Calculated properties

Formula; Symmetry; System; Functional; Remark; Result; observed
trigonal Zr2TaSiC4; P3m1; -; HSE06 hybrid DFT; -; cell volume per atom 14.2 Å³ per atom; -
cubic Cs3TaS4; I-43m; on the lattice of Tl3TaS4; HSE06 hybrid DFT; -; lowest Γ-point phonon frequency excluding acoustic modes (imaginary reported as negative) 47.39 cm-1; -
monoclinic Cu2CdSnSe3Te; Cm; -; r2SCAN meta-GGA; -; formation energy from the elements -0.40 eV/atom; -
trigonal Zr3V3C2N4; P3m1; -; MACE-MPA-0 (machine-learned potential); -; "VRH shear modulus G 121.0 GPa; Young's modulus E in the Hill approximation 311.5 GPa; elastic stiffness constant C11 388.0 GPa; elastic stiffness constant C12 156.6 GPa; elastic stiffness constant C13 178.4 GPa; elastic stiffness constant C33 390.5 GPa"; -
trigonal Zr4V2C3; P31m; -; DFT (PBEsol); -; lowest Γ-point phonon frequency excluding acoustic modes (imaginary reported as negative) 146.3 cm-1; -
monoclinic C3BrN; P21/m; at 1 GPa; rVV10; -; lowest Γ-point phonon frequency excluding acoustic modes (imaginary reported as negative) 46.68 cm-1; -
orthorhombic CoPtB2; Amm2; on the lattice of CoNiB2; MACE-MPA-0 (machine-learned potential); without LO-TO splitting; highest optical phonon frequency at Γ 814 cm-1; -
orthorhombic TaVSn; Imma; -; HSE06 hybrid DFT; -; cell volume per atom 17.3 Å³ per atom; -
orthorhombic BaCaPt2O6; Amm2; -; DFT-LDA; -; directionally averaged hole effective mass (harmonic mean) 1.890 m_0; -
rhombohedral In3Ga3Al2Sb8; R3m; -; HSE06 hybrid DFT; -; computed energy gap 0.42 eV; -
hexagonal TiNiSb; P63mc; -; DFT (PBEsol); -; incompressibility 121 GPa; -
chalcopyrite CuInSe2; I-42d; at 1 GPa; r2SCAN meta-GGA; -; "lowest Γ-point phonon frequency excluding acoustic modes (imaginary reported as negative) 56.36 cm-1; directionally averaged lattice thermal conductivity κL at 300 K 7.775 W/(m K); 300 K lattice thermal conductivity (LTC) transverse to the c axis 7.790 W/(m K); lattice contribution to the c-axis thermal conductivity at 300 K 7.743 W/(m K); mean κ_lat of the monoisotopic crystal at T = 300 K 7.825 W/(m K)"; "CuInSe2 (I-42d) at ambient pressure: thermal conductivity = 3.7 W/(m K) (298 K), thermal conductivity = 8.6 W/(m K) (273 K); CuInSe2 (chalcopyrite, I-42d) at ambient pressure: thermal conductivity = 3.7 W/(m K) (300 K)"
hexagonal ZrOsSn; P-62m; -; r²SCAN+SOC; -; density of electronic states g(E) within roughly 0.2 eV on either side of the Fermi level 0.376 states/eV per atom; -
NaLi2Ta3O6; Cm; -; GAM; -; directionally averaged hole effective mass (harmonic mean) 0.823 m_0; -
B19 TiPt; Pmma; +2% biaxial strain in the (001) plane; rev-vdW-DF2; -; "density of electronic states g(E) within roughly 0.2 eV on either side of the Fermi level 1.072 states/eV per atom; mean magnitude of the group velocity on the Fermi surface 3.179 10⁵ m/s"; -
hexagonal Mn2Ge; P63/mmc; -; PBEsol+DMFT; -; "largest long-lived d-shell local moment in the paramagnetic state 3.249 μ_B; largest instantaneous d-shell magnetic moment 3.468 μ_B"; -